When the reaction (O)2Zr(C5H5)(NMe2)* + H2O → (O)2Zr(C5H5)(OH)* + HNMe2 (co-reactant's ligand exchange; following O-H* + ZrCp(NMe2)3 → O-Zr(C5H5)(NMe2)2* + HNMe2 and then O-H* + O-Zr(C5H5)(NMe2)2* → (O)2Zr(C5H5)(NMe2)* + HNMe2; the grafted Zr is bonded to two O of the surface) on amorphous SiO2 with 4.1 OH per nm² (1.45 nm² cell) is calculated with transition-state theory on rev-vdW-DF2//r²SCAN+rVV10 (remark: r2SCAN+rVV10 missed its lab check on barriers; a higher saddle may lie on the way; one patch of a glass that a learned potential made; the reference surface relaxed to a lower form), the decadic logarithm of the unimolecular rate constant (s⁻¹) for reaction of the adsorbed complex at 300 °C is 6.0 and the decadic logarithm of the unimolecular rate constant (s⁻¹) for reaction of the adsorbed complex at 400 °C is 6.7.
We ran transition-state theory on RPBE//r²SCAN+rVV10 on the reaction Ta-N-H* + TiCl4 → Ta-N-TiCl3* + HCl (next cycle's ligand exchange; following N-H* + TaCl5 → N-TaCl4* + HCl and then N-TaCl4* + NH3 → N-TaCl3(NH2)* + HCl and then N-TaCl3(NH2)* + NH3 → N-TaCl2(NH2)2* + HCl and then N-TaCl2(NH2)2* + NH3 → N-TaCl(NH2)3* + HCl and then N-TaCl(NH2)3* + NH3 → N-Ta(NH2)4* + HCl; the grafted Ta is bonded to one NH of the surface) on β-Si3N4(0001) with respective NH2 and NH surface densities of 6.0 and 6.0 nm⁻² (simulation cell of area 1.50 nm²) (remark: r2SCAN+rVV10 missed its lab check on barriers; a higher saddle may lie on the way; the saddle covers only a later part of the step) and found that its log₁₀(kf / s⁻¹) from the initial state, T = 100 °C is 2.8, its log₁₀(kf / s⁻¹) from the initial state, T = 200 °C is 5.2, its log₁₀(kf / s⁻¹) from the initial state, T = 300 °C is 6.7 and its log₁₀(kf / s⁻¹) from the initial state, T = 400 °C is 7.8.
We ran transition-state theory on RPBE//r²SCAN+rVV10 on the reaction H* + H* → H2(g) (recombinative desorption) at two neighbouring top atoms (N-H and N-H) on H-covered InN(000-1) (H on three top atoms in four, 1.30 nm² cell) (remark: r2SCAN+rVV10 missed its lab check on barriers; a spin crossing wasn't calculated) and found that its log10 of the rate coefficient for crossing the barrier, in s⁻¹, at 400 °C is -19.2, its log10 of the rate coefficient for crossing the barrier, in s⁻¹, at 550 °C is -13.0 and its log10 of the rate coefficient for crossing the barrier, in s⁻¹, at 700 °C is -8.7.
When the etch step (*Ge)(*GeH)GeF2 + HF(g) + HF(g) → (*GeH)GeF3 + *GeH + HF(g) (HF breaking the Ge-Ge back bond, with a second HF as the proton's relay; once the site has reacted with 1 HF) on hydrogen-terminated germanium (110) with one Ge-H bond per top-layer atom (in-plane cell area of 1.36 nm²) is calculated with transition-state theory on rev-vdW-DF2//r²SCAN+rVV10 (remark: r2SCAN+rVV10 missed its lab check on barriers; a higher saddle may lie on the way; the relay never takes the proton), the decadic logarithm of the barrier-crossing rate constant in s⁻¹ from the adsorbed state at 25 °C is -12.4, the decadic logarithm of the barrier-crossing rate constant in s⁻¹ from the adsorbed state at 250 °C is -1.7 and the decadic logarithm of the barrier-crossing rate constant in s⁻¹ from the adsorbed state at 600 °C is 4.0.
When the reaction GeH3SiH3(g) + H* → SiH3* + GeH4(g) (exchange with a surface group; the molecule's Si atom gives one of its own H atoms to the leaving group, and takes the surface's) at a surface Ge atom next to Si on H:Si(001)-2×1 (simulation cell of area 2.36 nm²) is calculated with transition-state theory on r²SCAN+rVV10 (remark: not checked against measurements), the decadic logarithm of the unimolecular rate constant (s⁻¹) for reaction of the adsorbed complex at 800 °C is 4.1 and the decadic logarithm of the unimolecular rate constant (s⁻¹) for reaction of the adsorbed complex at 1000 °C is 5.6.
When the reaction O-H* + SiH3(NiPr2) → O-SiH3* + HNiPr2 (first ligand exchange) on α-Al2O3(0001) with a hydroxylated surface: terminal OH 5.1 nm⁻², bridging OH 5.1 nm⁻² (surface supercell of 1.37 nm²) is calculated with transition-state theory on rev-vdW-DF2//r²SCAN+rVV10 (remark: r2SCAN+rVV10 missed its lab check on barriers), the log k (base 10, s⁻¹) referenced to the adsorbed state, T = 100 °C is 4.1, the log k (base 10, s⁻¹) referenced to the adsorbed state, T = 200 °C is 5.9, the log k (base 10, s⁻¹) referenced to the adsorbed state, T = 300 °C is 7.1 and the log k (base 10, s⁻¹) referenced to the adsorbed state, T = 400 °C is 7.9.
When the reaction TiCl3* → TiCl2* + Cl* (further dissociation; following TiCl4 → TiCl3* + Cl*; the grafted Ti is bonded to two O of the surface) on monoclinic-phase HfO2(-111) with no adsorbates (surface supercell of 1.31 nm²) is calculated with transition-state theory on rev-vdW-DF2//r²SCAN+rVV10 (remark: not checked against measurements), the log10 of the rate coefficient for crossing the barrier, in s⁻¹, at 100 °C is 11.4, the log10 of the rate coefficient for crossing the barrier, in s⁻¹, at 200 °C is 11.6, the log10 of the rate coefficient for crossing the barrier, in s⁻¹, at 300 °C is 11.7 and the log10 of the rate coefficient for crossing the barrier, in s⁻¹, at 400 °C is 11.8.
We ran transition-state theory on r²SCAN+rVV10 on the reaction WF6 → WF5* + F* (dissociative adsorption) on clean gold (111) surface (surface supercell of 1.16 nm²) (remark: this method missed its lab check on barriers) and found that its log k (base 10, s⁻¹) referenced to the adsorbed state, T = 300 °C is -5.1 and its log k (base 10, s⁻¹) referenced to the adsorbed state, T = 400 °C is -2.5.
When the reaction BH2* → BH* + H* (decomposition of an adsorbed fragment; the group's H moves to a surface C atom that is two bonds from its site) at two neighbouring top atoms (C-BH2 and bare C) on otherwise H-covered diamond(111) (0.88 nm² cell) is calculated with transition-state theory on HSE06-D3(BJ)//r²SCAN+rVV10 with a CCSD(T) cluster correction (remark: r2SCAN+rVV10 missed its lab check on barriers), the log_10 of the elementary rate constant k in s⁻¹ for passage over the barrier at T = 700 °C is 7.2, the log_10 of the elementary rate constant k in s⁻¹ for passage over the barrier at T = 900 °C is 8.1 and the log_10 of the elementary rate constant k in s⁻¹ for passage over the barrier at T = 1100 °C is 8.8.
When the reaction Si-H* + MgCp2 → Si-C5H5* + MgH(C5H5) (ligand's swap with surface hydrogen) on 2×1-reconstructed Si(100) surface with each dimer atom capped by a single hydrogen atom (simulation cell of area 1.18 nm²) is calculated with transition-state theory on HSE06-D3(BJ)//r²SCAN+rVV10 with a ωB97M-V cluster correction (remark: not checked against measurements), the decadic logarithm of the unimolecular rate constant (s⁻¹) for reaction of the adsorbed complex at 100 °C is -7.8, the decadic logarithm of the unimolecular rate constant (s⁻¹) for reaction of the adsorbed complex at 200 °C is -3.5, the decadic logarithm of the unimolecular rate constant (s⁻¹) for reaction of the adsorbed complex at 300 °C is -0.6 and the decadic logarithm of the unimolecular rate constant (s⁻¹) for reaction of the adsorbed complex at 400 °C is 1.4.
We ran transition-state theory on RPBE//r²SCAN+rVV10 on the reaction O-H* + AlMe3 → O-AlMe2* + CH4 (first ligand exchange) on hydroxylated β-Ga2O3(010) with a terminal-OH coverage of 5.8 per nm² and a bridging-OH coverage of 5.8 per nm² (surface supercell of 1.37 nm²) (remark: r2SCAN+rVV10 missed its lab check on barriers) and found that its log k (base 10, s⁻¹) referenced to the adsorbed state, T = 100 °C is 7.3, its log k (base 10, s⁻¹) referenced to the adsorbed state, T = 200 °C is 8.6, its log k (base 10, s⁻¹) referenced to the adsorbed state, T = 300 °C is 9.4 and its log k (base 10, s⁻¹) referenced to the adsorbed state, T = 400 °C is 9.9.
We ran transition-state theory on rev-vdW-DF2//r²SCAN+rVV10 on the reaction SiH2Cl2(g) → SiHCl2* + H* (dissociative adsorption) at the two atoms of one dimer (bare Si and bare Si) on clean Si(001)-2×1, with one As atom just under the site (2.36 nm² cell) (remark: r2SCAN+rVV10 missed its lab check on barriers) and found that its log k (base 10, s⁻¹) referenced to the adsorbed state, T = 800 °C is 10.1 and its log k (base 10, s⁻¹) referenced to the adsorbed state, T = 1000 °C is 10.4.
We ran transition-state theory on HSE06-D3(BJ)//r²SCAN+rVV10 with a ωB97M-V cluster correction on the reaction H* + H* → H2(g) (recombinative desorption) at facing atoms of two dimer rows (Ge-H and Sn-H) on H-covered Ge(001)-2×1 (2.56 nm² cell) (remark: r2SCAN+rVV10 missed its lab check on barriers) and found that its log10 of the rate coefficient for crossing the barrier, in s⁻¹, at 300 °C is -6.0, its log10 of the rate coefficient for crossing the barrier, in s⁻¹, at 400 °C is -3.1 and its log10 of the rate coefficient for crossing the barrier, in s⁻¹, at 500 °C is -1.0.